First-principles data

Ta₄Hf₂Sr₂N₉ (No. 12); r2SCAN; formation energy: -1.41 eV/atom